Q: What does r²SCAN give for TaVCN (Cm)?
A: The formation energy is -0.75 eV atom⁻¹.

Task: estimate the PBE+D3(BJ) result for a nanosheet of Li2ReCl6 (R-3) (number of layers: 1).
Answer: formation energy -1.25 eV atom⁻¹

Task: estimate the r2SCAN+D3(BJ) result for a nanosheet of TaSn3Se8 (C2/m) (number of layers: 1).
Answer: formation energy -0.44 eV atom⁻¹

Task: estimate the LDA result for MgScGaO4 (R3m) (remark: doubtful: it includes the strain energy of another functional's geometry).
Answer: formation energy -3.04 eV atom⁻¹

Q: What does PET-OMat-S (machine-learned potential) give for InGaTe5 (I-4)?
A: The formation energy is -0.24 eV atom⁻¹.

Task: estimate the LDA result for Al2InGa3Sb6 (Cm) (remark: doubtful: it includes the strain energy of another functional's geometry).
Answer: formation energy -0.11 eV atom⁻¹

Q: What does rev-vdW-DF2 give for Sn2SiGe3 (P3m1) (remark: doubtful: it includes the strain energy of another functional's geometry)?
A: The formation energy is 0.11 eV atom⁻¹.

Task: estimate the LDA result for α-quartz germanium dioxide (P3_221).
Answer: formation energy -1.90 eV atom⁻¹
As measured, it has a formation enthalpy of -558.35 kJ/mol (hexagonal, 298 K).

Q: What does r2SCAN+D4 give for Cd2SSe (P4/nmm) (remark: doubtful: it includes the strain energy of another functional's geometry)?
A: The formation energy is -0.70 eV atom⁻¹.

Q: What does PBEsol give for ZnCdAl4O8 (Amm2)?
A: The formation energy is -2.51 eV atom⁻¹.

Task: estimate the RPBE result for MnP-type nickel monosilicide.
Answer: formation energy -0.45 eV atom⁻¹
Experimentally, it has a formation enthalpy of -89.6 kJ/mol (298 K).

Q: What does PBEsol give for Al6VGaO12 (R3)?
A: The formation energy is -2.86 eV atom⁻¹.

Q: What does r²SCAN give for SiGe5N8 (Cc)?
A: The formation energy is -0.35 eV atom⁻¹.

Task: estimate the PBEsol result for Janus PtSSe (remark: doubtful: it includes the strain energy of another functional's geometry).
Answer: formation energy -0.41 eV atom⁻¹

Task: estimate the PBE result for a nanosheet of Na2ReI6 (remark: doubtful: it includes the strain energy of another functional's geometry).
Answer: formation energy -0.64 eV atom⁻¹

Q: What does PBEsol give for SrBa2F6 (P-3m1)?
A: The formation energy is -3.91 eV atom⁻¹.

Q: What does SevenNet-l3i5 (machine-learned potential) give for V4Fe4Bi3As (P-43m)?
A: The formation energy is 0.12 eV atom⁻¹.

Task: estimate the PBE result for W3Ge2Si4 (Fmm2).
Answer: formation energy -0.18 eV atom⁻¹

Q: What does PBE give for HZO (Pban)?
A: The formation energy is -3.47 eV atom⁻¹.

Task: estimate the MACE-MPA-0 (machine-learned potential) result for Ge2Sb2S5 (Cm).
Answer: formation energy -0.20 eV atom⁻¹

Task: estimate the LDA result for WMoN2 (P3m1).
Answer: formation energy -0.74 eV atom⁻¹

Task: estimate the r²SCAN result for Sn3SbAs2 (Immm) (remark: doubtful: it includes the strain energy of another functional's geometry).
Answer: formation energy 0.00 eV atom⁻¹

Task: estimate the rev-vdW-DF2 result for thallium iodide (Cmcm).
Answer: formation energy -0.86 eV atom⁻¹
Experiment gives it a formation enthalpy of -29.7 kcal/mol (298 K).

Q: What does r²SCAN give for Zn7Hg2S3Te6 (Cm)?
A: The formation energy is -0.52 eV atom⁻¹.